Calculated properties

antiferrodistortive strontium titanate, Al–Nb complex (Al(Ti)–Nb(Ti)), charge state 0 by DFT (r2SCAN) (remark: such values missed their lab check) → O 1s XPS binding energy shift from the pristine host (initial-state approximation, one atom 0.0 Å away from the defect center) 0.06 eV, initial-state contribution to the O 1s XPS binding-energy shift from the pristine crystal, averaged over 3 atoms 2.7 Å from the defect centre -0.19 eV, O 1s binding energy shift from the defect-free crystal in the initial-state approximation, for one atom 2.8 Å from the defect centre (lower value of 2 site types at this distance) -0.18 eV, initial-state O 1s core-level binding energy shift relative to the pristine crystal, averaged over 4 atoms at 2.8 Å from the defect center (higher value of 2 inequivalent site types at that distance) 0.21 eV, O 1s binding energy shift from the defect-free crystal in the initial-state approximation, for one atom 3.9 Å from the defect centre (lower value of 2 site types at this distance) -0.16 eV, O 1s BE shift vs. defect-free bulk in the initial-state approximation (single atom 3.9 Å from the defect centre, higher-valued of 2 environments at this distance) 0.12 eV
monoclinic hafnium oxide [#14], Y–vacancy complex (Y(Hf)–V(O)), O site (3 × Hf, 2.04–2.14 Å), q = +1 by DFT (r2SCAN) (remark: such values missed their lab check) → oxygen 1s initial-state chemical shift in binding energy, referenced to the perfect lattice, for the atom with the 2nd highest value among 3 distinct kinds lying 3.1 Å from the centre of the defect 0.26 eV, initial-state ΔEB(O 1s), defective minus perfect crystal, for a single atom 3.1 Å from the defect centre (highest signed value of 3 site types there) 0.44 eV, O 1s binding energy shift from the defect-free crystal in the initial-state approximation, for one atom 3.2 Å from the defect centre (lower value of 2 site types at this distance) 0.02 eV, O 1s BE shift vs. defect-free bulk in the initial-state approximation (single atom 3.2 Å from the defect centre, higher-valued of 2 environments at this distance) 0.78 eV, O 1s XPS binding energy shift from the pristine host (initial-state approximation, one atom 3.3 Å away from the defect center) 0.22 eV, O 1s XPS binding energy shift from the pristine host (initial-state approximation, one atom 4.1 Å away from the defect center) 0.21 eV
bixbyite indium oxide, Mg–W complex (Mg(In)–W(In)), q = +2, In sites with In–O = 2.18 Å (×6) and In–O = 2.13–2.23 Å (×6), respectively by DFT (r2SCAN) (remark: such values missed their lab check) → O 1s XPS binding energy shift from the pristine host (initial-state approximation, one atom 1.3 Å away from the defect center) 1.06 eV, O 1s XPS binding energy shift from the pristine host (initial-state approximation, one atom 1.4 Å away from the defect center) 1.69 eV, O 1s XPS binding energy shift from the pristine host (initial-state approximation, one atom 2.5 Å away from the defect center) 0.31 eV, O 1s binding energy shift from the defect-free crystal in the initial-state approximation, for one atom 2.7 Å from the defect centre (lower value of 2 site types at this distance) 0.27 eV, O 1s BE shift vs. defect-free bulk in the initial-state approximation (single atom 2.7 Å from the defect centre, higher-valued of 2 environments at this distance) 1.68 eV, O 1s XPS binding energy shift from the pristine host (initial-state approximation, one atom 2.8 Å away from the defect center) 1.17 eV
ordered Hf0.5Zr0.5O2 [#7], Sc–Sc complex (Sc(Hf)–Sc(Hf)), polar orthorhombic phase, alternating Hf/Zr (001) layers, charge state 0 by DFT (r2SCAN) (remark: such values missed their lab check) → O 1s XPS binding energy shift from the pristine host (initial-state approximation, one atom 0.9 Å away from the defect center) 2.52 eV, O 1s XPS binding energy shift from the pristine host (initial-state approximation, one atom 1.7 Å away from the defect center) 2.35 eV, O 1s XPS binding energy shift from the pristine host (initial-state approximation, one atom 2.0 Å away from the defect center) -0.23 eV, O 1s XPS binding energy shift from the pristine host (initial-state approximation, one atom 2.6 Å away from the defect center) -0.17 eV, O 1s XPS binding energy shift from the pristine host (initial-state approximation, one atom 2.7 Å away from the defect center) -0.11 eV, O 1s XPS binding energy shift from the pristine host (initial-state approximation, one atom 2.9 Å away from the defect center) -0.21 eV